DFT results

Within PET-OMat-S (machine-learned potential), NbLaBa2O6 (space group C2/m, no. 12) (+0.75% biaxial strain in the (010) plane) is found to have an E_strain of 1.209 meV atom⁻¹ and a mean in-plane stress σ∥ (positive = tensile) of 1.520 GPa. Within DFT-PBE, CoB (cobalt monoboride) (space group Pnma, no. 62) (-2.4% uniaxial strain along [010]) is found to have an E_strain of 5.040 meV atom⁻¹ and a uniaxial stress (tension positive) of -8.064 GPa. Within DFT-PBE, Zr2SrBaO6 (space group Amm2, no. 38) (+3% biaxial strain in the (010) plane, other dimensions held) (remark: doubtful) is found to have an E_strain of 24.34 meV atom⁻¹. ZnCd5SSe5 (space group Pm, no. 6) (+3.6% uniaxial strain along [010]) was studied in DFT-PBE, where its E_strain equals 4.588 meV atom⁻¹ and its uniaxial stress (tension positive) equals 1.527 GPa. Pb2SbNbO6 (space group Amm2, no. 38) (+2.4% biaxial strain in the (001) plane, other dimensions held) was studied in SevenNet-0 (machine-learned potential), where its E_strain equals 10.71 meV atom⁻¹ and its mean in-plane stress σ∥ (positive = tensile) equals 4.060 GPa. Within DFT-r2SCAN, NiGe2 (nickel digermanide) (space group Cmce, no. 64) (-1% biaxial strain in the (001) plane) (remark: doubtful) is found to have an E_strain of 2.470 meV atom⁻¹. A sheet of BiSbSe3 (+2% uniaxial strain along a shortest lattice vector) was studied in DFT-PBEsol, where its E_strain equals 2.072 meV atom⁻¹ and its uniaxial stress as force per unit width (positive for tension) equals 1.242 N/m. WSeTe (space group P-6m2, no. 187) (+1.5% biaxial strain in the (0001) plane) was studied in MACE-MPA-0+D3(BJ) (machine-learned potential), where its E_strain equals 5.397 meV atom⁻¹ and its mean in-plane stress σ∥ (positive = tensile) equals 2.612 GPa. Within PET-OMat-S+D3(BJ) (machine-learned potential), InGaSe2 (space group P63mc) (-0.5% biaxial strain in the (0001) plane) is found to have an E_strain of 0.381 meV atom⁻¹ and a mean in-plane stress σ∥ (positive = tensile) of -0.465 GPa. ZrGe2SiO8 (space group Cmmm) (+0.8% biaxial strain in the (001) plane) was studied in DFT-PBEsol, where its E_strain equals 1.212 meV atom⁻¹ and its mean in-plane stress σ∥ (positive = tensile) equals 2.855 GPa. WMoCuAl5 (space group P4/mmm) (-0.8% biaxial strain in the (001) plane) was studied in DFT (LDA), where its E_strain equals 2.326 meV atom⁻¹ and its mean in-plane stress σ∥ (positive = tensile) equals -3.375 GPa. Within SevenNet-0 (machine-learned potential), PdNi3Ge4 (space group Pm) (-3% uniaxial strain along [100], other dimensions held) is found to have an E_strain of 7.675 meV atom⁻¹ and a uniaxial stress (tension positive) of -5.820 GPa.